DFT results

According to PBE+D3(BJ), C$_{5}$GeSi$_{6}$ (P31m) has a V/N of 11.8 Å3/atom.